DFT results

* HfO2(-111) (monoclinic, hydroxylated, 2.3 terminal OH nm⁻² + 2.3 bridging OH nm⁻²), O atom (bonded to H and O; donating an H bond to O) of intact adsorbed H2O2, 0.76 nm⁻² coverage: r2SCAN ΔSCF on r2SCAN+rVV10 geometries (remark: not checked against measurements) initial-state part of the O 1s shift (relative to O bonded to H and O in gaseous H2O2) -0.14 eV
* gaseous RuOF2, name: difluorooxoruthenium: ωB97M-V//ωB97X-D3(BJ) Ru 4d AO contribution to the excess-electron MO (optimized anion) 76 %, Ru 5s AO contribution to the excess-electron MO (optimized anion) 16 %, F 2p AO contribution to the excess-electron MO (optimized anion) 4 %, RMS orbital radius of the additional electron in the relaxed negative ion 1.3 Å
* amorphous Al3O3N, reaction Al-O + H2O → Al-OH + H-O of one molecule with one Al-O bond, at one 1.85 Å bond picked for a low transition state, with the attacked Al bonded to 4 O and 1 N, and the leaving O to 3 Al at angles of 132° and 139° to the bond: rev-vdW-DF2 on r2SCAN+rVV10 geometries (remark: the same calculation in r2SCAN+rVV10 missed its lab check on reaction energies; a learned potential made the glass; other bonds change too; the search is unsure in glasses with a metal) net reaction energy E_rxn (reference: molecule in vacuum and empty glass matrix, negative values favorable) -0.27 eV
* hexagonal La2O3 (P-3m1), Ti on La's site, in its lowest form at each charge: DD-r2SCAN (remark: not checked against measurements) algebraically smallest eigenvalue of P_ij, the elastic dipole tensor, in the +1 charge state with E_F at the valence-band edge (positive if the crystal expands) -7.7 eV, intermediate principal value of the elastic dipole tensor (positive = expansive) for charge state +1, Fermi level at the VBM -7.7 eV, highest principal component of the elastic dipole tensor, P_max (charge state +1, Fermi level at the valence band maximum, positive for expansion of the host) 3.0 eV
* Mo(110)-(2×1) with 0.5 ML of O in threefold hollow sites, C atom (bonded to O and Ru, and to 3 Mo of the surface) of intact adsorbed RuCpEt(CO)2, 0.89 nm⁻² coverage: r2SCAN+rVV10 C–O bond length 1.29 Å, C–Ru bond length 1.89 Å, shortest adsorbate–surface C–Mo distance 2.30 Å, longest C–Mo bond length to the surface 2.52 Å, height above the topmost non-hydrogen atom of the adsorbate-free surface 0.6 Å
* fluorinated rutile SnO2(110), with 4.7 terminal F and 4.7 bridging F per nm², after replacing 0.8 O per nm² by 2 F each, reaction O(surface) + F2(g) → 2 F(surface) + 1/2 O2(g), 1.29 nm² cell: RPBE//r2SCAN+rVV10 (remark: not checked against measurements; a rebuilt layer, which a real surface needn't reach; sensitive to the slab's thickness) mean energy change of the reaction on going from zero to this coverage -3.22 eV
* amorphous In-Zn-O with In:Zn = 5:1, hydroxyl's O at interstitial H (charge +1): r²SCAN (remark: such values missed their lab check; a learned potential made the glass) mean abs(C_Q) of ¹⁷O over 8 sites 4.86 MHz, minimum magnitude of the ¹⁷O quadrupolar coupling constant C_Q over 8 sites 4.19 MHz, ¹⁷O NMR quadrupolar coupling magnitude abs(C_Q), highest of 8 sites 6.56 MHz, SD (1σ) of abs(C_Q) for ¹⁷O over 8 sites 0.86 MHz
* Cu self-diffusion along the Σ13 (510)[001] symmetric tilt grain boundary in fcc Cu: r²SCAN (remark: this method missed its lab check) E_f(V_Cu) 0.30 eV, copper self-interstitial formation energy 0.21 eV
* vapor-phase conversion of MoCl4 and SiH2Cl2 into MoHCl3 and SiHCl3 by exchange of ligands: CCSD(T)//ωB97X-D3(BJ) (remark: not checked against measurements) enthalpy of reaction at 298 K 8.8 kJ/mol
* HF-mediated Si–O bond cleavage of Si(OH)3-OH in water, 1 further explicit water, etchant at 1 mol/L, associative path: r2SCAN-D4/SMD//B3LYP-D4 (remark: this method missed its lab check) complexation free energy at 25 °C (reactant complex minus separated reactants) 15.8 kJ/mol, Gibbs activation energy ΔG‡ of TS1 measured from the separate reactants (2 H transfers with formation of the Si-F bond, 25 °C) 70.6 kJ/mol, free energy ΔG of the reaction intermediate referenced to infinitely separated reactants (adduct, 25 °C) 16.7 kJ/mol, ΔG of TS2 vs. separated reactants (Si–O cleavage, 25 °C) 18.3 kJ/mol, product-complex free energy at 25 °C, referenced to the free reactants -13.2 kJ/mol
* a-SiO2 with an OH site density of 4.1 sites/nm², reaction O-[C8H11O2Si]* + Ru(EtCp)2 → O-Ru(EtCp)* + [C8H11O2Si]EtCp (Ru(EtCp)2 = bis(ethylcyclopentadienyl)ruthenium) at a full inhibitor layer of trimethoxy(phenyl)silane (bound by SiPh(OMe)3 + H* → SiC8H11O2* + CH4O; 2.1 per nm²), supercell area of 1.45 nm²: optB88-vdW//r2SCAN+rVV10 (remark: not checked against measurements; one patch of a glass that a learned potential made; the separated products may be too high; the slab has a lower form) reaction energy between isolated reactants and isolated products 3.45 eV
* (21-30) 180° domain wall in wurtzite SiC, stepped IDB* (a kink each 2½ cells), propagating through movement of those kinks, under +4% c-plane biaxial strain: r2SCAN+rVV10 (remark: this method missed its lab check) excess thickness due to the domain wall 4 pm